r2SCAN+rVV10 predicts that the reaction Al(acac)* + 2 F* → Al vacancy + AlF2(acac)(g) at a top Al atom (originally bonded to 3 F and 3 O) on surface-fluorinated α-Al₂O₃(0001), 10.2 F nm⁻² (in a rebuilt form of the surface, 1.37 nm² cell) (remark: not checked against measurements; the starting site has a lower form; the surface has many rebuilt forms, and lower ones may exist) has a desorption energy of the etch product of 5.18 eV.
RPBE//r2SCAN+rVV10 predicts that the reaction Ga(NMe3)* + 3 F* → Ga vacancy + GaF3(NMe3)(g) at a top Ga atom (originally bonded to 3 F and 2 O) on surface-fluorinated β-Ga₂O₃(010), 11.6 F nm⁻² (1.37 nm² cell) (remark: not checked against measurements; the surface is metastable, as it has a lower form) has a desorption energy of the etch product of 1.46 eV.
ωB97M-V//r2SCAN+rVV10 predicts that the reaction GaCl2* + F* → Ga vacancy + GaFCl2(g) at a top Ga atom (originally bonded to 6 F) on hexacoordinate site on the (011̄2) face of GaF₃ (2.01 nm² cell) (remark: not checked against measurements; a state may be metastable) has a desorption energy of the etch product of 3.64 eV.
RPBE//r2SCAN+rVV10 gives the reaction Mg(acnac)2* + 2 H* (on O) → Mg vacancy holding 2 H + Mg(acnac)2(g) (acnac = 4-iminopent-2-en-2-olate) at a top Mg atom (originally bonded to 5 O) on bare MgO(100) (1.41 nm² cell) (remark: not checked against measurements) a desorption energy of the etch product of 0.23 eV.
HSE06-D3(BJ)//r2SCAN+rVV10 gives the reaction Ni(NH3)2* + 2 Cl* → Ni vacancy + NiCl2(NH3)2(g) at a top Ni atom (originally bonded to 5 Cl) on NiCl₂ (101̄4) surface (1.44 nm² cell) (remark: not checked against measurements; another spin state is close in energy) a desorption energy of the etch product of 2.95 eV.
ωB97M-V//r2SCAN+rVV10 predicts that the reaction Hf(C2H5)* + 3 F* → Hf vacancy + HfF3(C2H5)(g) at a top Hf atom (originally bonded to 5 F and 1 O) on amorphous HfO₂ surface with an F coverage of 6.7 nm⁻² (1.19 nm² cell) (remark: not checked against measurements; one patch of a glass that a learned potential made; the surface is metastable, as it has a lower form) has a desorption energy of the etch product of 4.49 eV.
RPBE//r2SCAN+rVV10 predicts that the reaction Cu(HCOO)* → Cu(HCOO)(g) at the added Cu atom (originally bonded to 3 Cu) on Cu(111) with an adatom (1.37 nm² cell) (remark: not checked against measurements) has a desorption energy of the etch product of 1.98 eV.
r2SCAN+rVV10 predicts that the reaction Hf(hfac)* + 3 F* → Hf vacancy + HfF3(hfac)(g) at a top Hf atom (originally bonded to 6 F) on HfF₄ (100) surface (1.52 nm² cell) (remark: not checked against measurements) has a desorption energy of the etch product of 4.33 eV.